Computed values

Calculations on LaNi4Si (space group Cmmm) with r2SCAN yield a ⟨q_Bader⟩(La) of 1.44 e, a ⟨q_Bader⟩(Ni) of -0.36 e and a ⟨q_Bader⟩(Si) of -0.01 e.